First-principles data

amorphous HfO2 between Ti3AlC(001) electrodes, O atom (bonded to 1 Ti at 1.98 Å and 2 Hf at 2.02 to 2.06 Å; 4.1 Å from the defect's centre; 2.0 Å into the amorphous HfO2 from the electrode's outer plane) at O on C's site (2.0 Å into the electrode from the electrode's outer plane) in a stack
functional: r²SCAN
remark: one small model of the interface; the stack's own moments are left out
Bader charge of O (ground state): -1.37 e
gain of electrons on the atom with a core hole (in the bands within about 1 eV of the Fermi level): -0.02

alpha-quartz SiO2 in P3221, C on O's site next to Zr on Si's site, charge +1, spin 1/2, about C1 symmetry, nucleus: C with 1 O at 1.35 Å, 1 Si at 1.82 Å and 1 Zr at 2.13 Å, part of the defect and with the most spin
functional: HSE06
remark: a lower, rearranged state exists
principal ¹³C hyperfine value (smallest in size): 11.7 MHz
principal ¹³C hyperfine value (middle in size): 16.0 MHz
principal ¹³C hyperfine value (largest in size): 177 MHz
core-polarization part of the isotropic ¹³C hyperfine coupling: -61.9 MHz

NiAl in Pm-3m, random substitution of aluminum by zinc, 6.1 per 100 lattice sites, or 12% of the Al sites
functional: r2SCAN on PBEsol geometries
density of states at the Fermi level: 0.43 states/(eV atom)

Cl on O's site in amorphous InGaZnO4 (cooled at 3 K/ps)
functional: DD-PBE0
remark: a learned potential made the glass; not checked against measurements; some of the neutral vacancies are shallow in r2SCAN, and may ionise in a larger cell
standard deviation over sites of the Fermi level, counted upwards from the conduction band minimum, at which the ion takes two electrons and parts into a neutral O vacancy and a distant ion (charge +1): 0.22 eV

gas-phase abstraction reaction of Ta(CH$_{3}$)$_{3}$Cl$_{2}$ with SiCl$_{3}$ to give Ta(CH$_{3}$)$_{3}$Cl and SiCl$_{4}$
functional: collision-limit rate theory on PW6B95-D3(BJ)//ωB97X-D3(BJ)
remark: not checked against measurements; no saddle was found, and the real rate may be far lower; a second search found a slower path, over a saddle; strong spin-orbit coupling is left out
log10 of an upper bound on the rate constant in cm³ molecule⁻¹ s⁻¹ (100 °C, high-pressure limit): -9.6
log10 of an upper bound on the rate constant in cm³ molecule⁻¹ s⁻¹ (200 °C, high-pressure limit): -9.6
log10 of an upper bound on the rate constant in cm³ molecule⁻¹ s⁻¹ (300 °C, high-pressure limit): -9.5
log10 of an upper bound on the rate constant in cm³ molecule⁻¹ s⁻¹ (400 °C, high-pressure limit): -9.5

substrate-free GeO$_{2}$ film (tetragonal rutile, P42/mnm) with (110) orientation and 6 layers of cations, 2×1 cell, bare, doped with 1 Si for Ge per 36 Å² cell, dopants in the middle layers
functional: LDA on r2SCAN+rVV10 geometries
remark: not checked against measurements
solution energy (taking up α-cristobalite and giving off rutile GeO2): 0.260 eV per Si
magnitude of the change on doping in the vacuum-level step: 0.05 eV

amorphous In-Ga-Zn-O (In:Ga:Zn = 2:1:3), O atom (bonded to 2 In, 1 Ga and 1 Zn at 1.90 to 2.20 Å), defect-free, quenched sample 5
functional: HSE06 on r2SCAN geometries
remark: such values missed their lab check; a learned potential made the glass
quadrupole coupling C_Q of ¹⁷O: 2.89 MHz

Ta$_{2}$C in P-3m1, Sb atom occupying a C lattice site
functional: r²SCAN
Bader charge of Sb: -0.81 e
magnetic moment of Sb: 0 μB
relaxation volume: 21.8 Å³
shortest Sb-Ta distance: 2.50 Å
shortest Sb-C distance: 3.15 Å

near-interface V_Si for SiO$_{2}$ on polar-face 4H-SiC (model 4), 1.3 Å into the 4H-SiC from interface 2, the C face, (000-1), of 4H-SiC against SiO2, at a site bonded to 4 C, Fermi level at the VBM of 4H-SiC, against Si
functional: r²SCAN
remark: one site in one model; the defect moves or rebonds away from this site; includes a wider rearrangement of the stack; not converged with the cell's size; not checked against measurements
formation energy (charge +1): 1.73 eV

the reaction SiH2I2* → SiHI2* + H* on Ni/Si-terminated NiSi(111) precovered with 1.3 iPr-amd per nm², 1.54 nm² cell, iPr-amd: N,N'-diisopropylacetamidinate
functional: harmonic transition-state theory on optB88-vdW//rev-vdW-DF2
remark: the same calculation in rev-vdW-DF2 missed its lab check on clean surfaces' barriers; any barrier to entering the layer is left out
log10 of the reaction probability per collision from the gas (300 °C, if the layer doesn't block it): -0.2

(0001) surface of β-Si$_{3}$N$_{4}$ covered by 6.0 NH$_{2}$ and 6.0 NH per nm², reaction N-AlCl2* + NH3 + NH3 → N-AlCl(NH2)* + NH3·HCl (co-reactant's ligand exchange; following N-H* + AlCl3 → N-AlCl2* + HCl; the grafted Al is bonded to one N and two NH2 of the surface), 1.50 nm² cell
functional: HSE06-D3(BJ)//r2SCAN+rVV10
remark: not checked against measurements; other bonds change too
reaction energy (from the separated reactants to the adsorbed products, before desorption): -0.56 eV

amorphous ternary oxide containing indium and zinc in a mole ratio of 1 to 2, In atom (bonded to 5 O; to 6 O without the defect; 2.75 Å from the defect) at an O vacancy holding two H (charge +2; as one H on metal and a hydroxyl; the missing O was bonded to 2 In and 2 Zn; nearest metals In at 2.1 Å, Zn at 2.1 Å, Zn at 2.4 Å, In at 2.8 Å and Zn at 3.0 Å)
functional: r²SCAN
remark: such values missed their lab check, which had only other elements; a learned potential made the glass; the sign means little, as η is near 1
quadrupole coupling C_Q of ¹¹⁵In: -184 MHz
field-gradient asymmetry η: 0.92

RuSi in Pm-3m, Au atom occupying a Si lattice site, rich limits set by the pure elements or spontaneous vacancies, ignoring other compounds
functional: r²SCAN
remark: not checked against measurements; may not be converged with the cell's size
solution energy (Ru-rich, Au from bulk Au): 2.46 eV
solution energy (Si-rich, Au from bulk Au): 2.73 eV

bare Ni(111), ordered monolayer of the amine C8H19N (R-NH2 → RNH2*, R = octyl)
functional: r2SCAN+rVV10 on rev-vdW-DF2 geometries
remark: not checked against measurements; a small difference, which magnifies errors
reaction energy per added molecule (on going from 3.85 to 4.81 per nm², negative if favourable): -1.1 eV

hydroxylated wurtzite ZnO(0001) (5.6 bridging OH/nm²), surface O atom (bonded to H and Zn, and to Hf of the adsorbate; donating an H bond to O; 0.5 Å above the adsorbate-free surface's top heavy atom; one of 2 alike) beside intact adsorbed Hf(NMe2)4, coverage 0.92 per nm²
functional: HSE06 ΔSCF on r2SCAN+rVV10 geometries
remark: its lab check passed, but had no case like this; the slab has an unscreened polarization field; the slab's own field lowers the top's lines by roughly 0.2 eV against the substrate's; a bond of the surface opens
core-level O 1s binding energy (from the vacuum level of the adsorbate-free surface, calibrated to one measured line): 533.88 eV
core-level O 1s binding-energy shift (relative to the substrate's own line): 0.77 eV

amorphous In-Ga oxide (In:Ga = 1:2), Ga atom (neighbours O at 1.85, 1.85, 1.85 and 1.87 Å; nearest metal Ga at 2.94 Å; 2.57 Å from the defect) at an O vacancy (charge +2; the missing O was bonded to 3 Ga; nearest metals Ga at 2.2 Å, Ga at 2.6 Å, Ga at 2.6 Å, Ga at 3.1 Å and Ga at 3.2 Å)
functional: HSE06 ΔSCF on r2SCAN geometries
remark: not checked against measurements; a learned potential made the glass; includes a lasting rearrangement of the glass; without the cell's charged background, about 0.2 eV higher per unit of positive charge
core-level Ga 2p binding-energy shift (relative to its element's mean in the defect-free film): 0.59 eV